When the adsorbate cyclo[CH2CH2CH2CHCH] on a RuAl(110) slab with Al and Ru both in the terminating layer is calculated with RPBE//rev-vdW-DF2 (remark: the same calculation in rev-vdW-DF2 missed its lab check), the adsorption energy (negative if bound) is -0.28 eV and the formation energy (against CH4(g) and H2(g)) is 5.09 eV.
When HBr adsorbate on a hydroxylated monoclinic ZrO2(001) surface with a bridging OH coverage of 7.5 per nm² (coverage 0.93 per nm², intact) is calculated with rev-vdW-DF2//r²SCAN+rVV10 (remark: not checked against measurements; at best metastable, as a reacted form is lower in r2SCAN+rVV10), the adsorption energy (negative if bound) is -0.35 eV.
We ran RPBE//rev-vdW-DF2 on TiF4 adsorbed on the Al-terminated (110) face of Al3Ti after preadsorption of 7.1 CH3 species per nm² (1.4 nm² cell) (remark: the same calculation in rev-vdW-DF2 missed its lab check on clean surfaces; the surface itself rearranges; the layer rearranges into a lower form than its reference; an adsorbed state may be short-lived; the layer has a lower arrangement that the search missed; the search may have missed a lower arrangement of the layer; the layer is metastable) and found that its adsorption energy (negative if bound) is 0.28 eV and its change in adsorption energy from the clean surface (positive if weaker) is 1.52 eV.
When AlH(N(CH3)2)2 adsorbed on Al-terminated D023-ZrAl3(110) is calculated with r²SCAN+rVV10//rev-vdW-DF2 (remark: the same calculation in rev-vdW-DF2 missed its lab check), the adsorption energy (negative if bound) is -3.30 eV and the formation energy (against Al(s), CH4(g), NH3(g) and H2(g)) is 0.93 eV.
We ran r²SCAN+rVV10//rev-vdW-DF2 on atomic F adsorbed on Si-terminated tetragonal WSi2(112) precovered with 12.1 O per nm² (1.24 nm² cell) (remark: the same calculation in rev-vdW-DF2 missed its lab check on clean surfaces; the surface itself rearranges; the layer rearranges into a higher form than its reference, and a lower one may exist; may include a further rebuilding of the surface) and found that its adsorption energy (negative if bound) is -5.71 eV and its change in adsorption energy from the clean surface (positive if weaker) is -0.10 eV.
We ran HSE06-D3//r²SCAN+rVV10 on β-phase Si3N4(10-10) with 4.5 NH2 and 4.5 NH per square nanometre and ZrCl4 adsorbed on it (coverage 0.76 per nm², intact) (remark: not checked against measurements) and found that its adsorption energy (negative if bound) is -2.35 eV.
We ran rev-vdW-DF2 on H2O* on Ir(211) at an acac precoverage of 1.6 nm⁻² (1.82 nm² cell, acac: acetylacetonate) (remark: this method missed its lab check on clean surfaces; the layer rearranges into a lower form than its reference; the search may have missed a lower arrangement of the layer) and found that its adsorption energy (negative if bound) is -0.82 eV.
We ran rev-vdW-DF2 on SiO adsorbed on Si-terminated Mo3Si(110) precovered with 17.7 Si per nm² (1.35 nm² cell) (remark: this method missed its lab check on clean surfaces; the surface itself rearranges; the search may have missed a lower arrangement of the layer) and found that its adsorption energy (negative if bound) is -2.69 eV and its change in adsorption energy from the clean surface (positive if weaker) is 0.01 eV.
When Rh(CH2CHCH2)(CO)2 adsorbed on a MnP-type RhSi(011) slab (axes b < a < c), Si-terminated and precovered with 12.6 H per nm² (1.58 nm² cell) is calculated with optB88-vdW//rev-vdW-DF2 (remark: the same calculation in rev-vdW-DF2 missed its lab check on clean surfaces; the layer rearranges into a higher form than its reference, and a lower one may exist), the adsorption energy (negative if bound) is -1.49 eV and the change in adsorption energy from the clean surface (positive if weaker) is 1.24 eV.
When SiHMe3 adsorbed on a free monolayer of WS2 (coverage 0.72 per nm², intact) is calculated with rev-vdW-DF2//r²SCAN+rVV10 (remark: not checked against measurements), the adsorption energy (negative if bound) is -0.33 eV.
We ran RPBE//rev-vdW-DF2 on CH3CH2I on I-precovered Ru(0001) (4.9 I/nm²) (1.02 nm² cell) (remark: the same calculation in rev-vdW-DF2 missed its lab check on clean surfaces) and found that its adsorption energy (negative if bound) is 0.41 eV and its change in adsorption energy from the clean surface (positive if weaker) is 0.86 eV.
We ran RPBE//rev-vdW-DF2 on cyclo[C(CHCH3)CHCHCHCH] adsorbed on Al-terminated NiAl(100) (remark: the same calculation in rev-vdW-DF2 missed its lab check) and found that its adsorption energy (negative if bound) is -1.95 eV and its formation energy (against CH4(g) and H2(g)) is 7.08 eV.